First-principles data

MgZnPN3 [Cm], 2 + 2 superlattice; N12; hole mass (harmonic mean over directions): 2.256 m_e
PNBr2 [Cmc21, No. 36]; MS1; hole mass (harmonic mean over directions): 2.264 m_e
Ba2MoWO8 [P2/c, No. 13], m/n superlattice, m = 2, n = 2; rSCAN (remark: doubtful); hole mass (harmonic mean over directions): 3.161 m_e
Cs2MnCdBr6 [P-6m2, No. 187], m/n superlattice, m = 2, n = 2; DFT-r2SCAN (remark: not the ground state; doubtful); hole mass (harmonic mean over directions): 1.704 m_e
NaAgCd2In2S6 [Pc, No. 7], m/n superlattice, m = 2, n = 2; DFT-r2SCAN; hole mass (harmonic mean over directions): 0.897 m_e
MgCdS2 [I-42d, No. 122]; DFT-PBEsol; hole mass (harmonic mean over directions): 0.501 m_e
LuHBr2 [P63/mmc, No. 194]; TASK; hole mass (harmonic mean over directions): 1.440 m_e
Hf2Fe3As2 [R3m, No. 160]; vdW-DF2; hole mass (harmonic mean over directions): 0.417 m_e
Sc2SeSF2 [Pmm2], 3 + 3 superlattice; DFT-PBEsol; hole mass (harmonic mean over directions): 0.481 m_e
Na4SiGeO6 [Cm, No. 8], m/n superlattice, m = 2, n = 2; DFT-PBEsol (remark: doubtful); hole mass (harmonic mean over directions): 4.688 m_e
TiSiO4 [I41md, No. 109]; DFT (LDA); hole mass (harmonic mean over directions): 1.544 m_e
perovskite-type RbNbO3 [Amm2, No. 38]; DFT-HSE06 (remark: doubtful); hole mass (harmonic mean over directions): 1.629 m_e
Mg2ZnCdSSe3 [Cm], 1 + 1 superlattice; GLLB-SC; hole mass (harmonic mean over directions): 0.467 m_e
Ba2Sr2AgAuO4F2 [Cm], 2 + 2 superlattice; DFT-HSE06 (remark: doubtful); hole mass (harmonic mean over directions): 6.396 m_e
In2BrCl [P4/mmm, No. 123], m/n superlattice, m = 1, n = 1; TASK; hole mass (harmonic mean over directions): 0.311 m_e
SrInSnH [P3m1, No. 156]; DFT-r2SCAN; hole mass (harmonic mean over directions): 0.093 m_e